DFT results

HISS gives an O vacancy with added NH near the interface of SiO2 on Si(001) (model 2) (1.4 Å into the amorphous SiO2 from interface 1) (remark: one site in one model; not checked against measurements) a passivation reaction energy (negative if exothermic) exchanging atoms with N2 molecules and H2 molecules (Fermi level at mid-gap of Si) of -2.48 eV and a passivation reaction energy (negative if exothermic) from NH3, releasing H2 (Fermi level at mid-gap of Si) of -1.25 eV.
DFT-r2SCAN gives Ge dangling bond back-bonded to three Ge atoms, plus added NH2, near the Al2O3/Ge(001) interface (0.5 Å into the Ge from interface 2, the lower (001) face of Ge against Al2O3) (remark: one site in one model; the site was built around H, so may be tight; a lower structure may be missing; its depth differs with its charge; not checked against measurements) a passivation reaction energy (negative if exothermic) exchanging atoms with N2 molecules and H2 molecules (Fermi level at mid-gap of Ge) of -1.05 eV and a passivation reaction energy (negative if exothermic) from NH3, releasing 1/2 H2 (Fermi level at mid-gap of Ge) of -0.06 eV.
DFT-r2SCAN predicts that an As dangling bond (backed by two Ga and one Al) with added NH2 near the interface of Al2O3 on As-terminated GaAs(001) (1.0 Å into the GaAs from interface 2, the lower As-terminated (001) face of GaAs against Al2O3) (remark: one site in one model; the site was built around H, so may be tight; a lower structure may be missing; the passivant also bonds to other atoms; not checked against measurements) has a passivation reaction energy (negative if exothermic) exchanging atoms with N2 molecules and H2 molecules (Fermi level at mid-gap of GaAs) of -1.09 eV and a passivation reaction energy (negative if exothermic) from NH3, releasing 1/2 H2 (Fermi level at mid-gap of GaAs) of -0.10 eV.
DFT-HSE06 predicts that a near-interface O vacancy with incorporated NH in model 2 of the a-SiO2/a-InGaZnO4 stack (1.3 Å into the amorphous InGaZnO4 from interface 2) (remark: one site in one model; a lower structure may be missing; the passivant doesn't stay bonded at the defect; includes a wider rearrangement of the stack; an unsure charge correction; not checked against measurements) has a passivation reaction energy (negative if exothermic) exchanging atoms with N2 molecules and H2 molecules (Fermi level at mid-gap of amorphous InGaZnO4) of -2.16 eV and a passivation reaction energy (negative if exothermic) from NH3, releasing H2 (Fermi level at mid-gap of amorphous InGaZnO4) of -1.05 eV.
DFT-HSE06 predicts that a Si dangling bond (backed by three Si) with added NH2 near the interface of HfO2 on Si(001) (0.7 Å into the Si from interface 2, the lower (001) face of Si against HfO2) (remark: one site in one model; the site was built around H, so may be tight; a lower structure may be missing; the passivant also bonds to other atoms; its depth differs with its charge; not checked against measurements) has a passivation reaction energy (negative if exothermic) exchanging atoms with N2 molecules and H2 molecules (Fermi level at mid-gap of Si) of -2.76 eV and a passivation reaction energy (negative if exothermic) from NH3, releasing 1/2 H2 (Fermi level at mid-gap of Si) of -1.65 eV.
DFT-r2SCAN gives a Si dangling bond (backed by two C and one N) with added NH2 near the interface of nitrided SiO2 on 4H-SiC(11-20) (0.7 Å into the 4H-SiC from interface 2) (remark: one site in one model; the site was built around H, so may be tight; a lower structure may be missing; its depth differs with its charge; not checked against measurements) a passivation reaction energy (negative if exothermic) exchanging atoms with N2 molecules and H2 molecules (Fermi level at mid-gap of 4H-SiC) of -2.79 eV and a passivation reaction energy (negative if exothermic) from NH3, releasing 1/2 H2 (Fermi level at mid-gap of 4H-SiC) of -1.80 eV.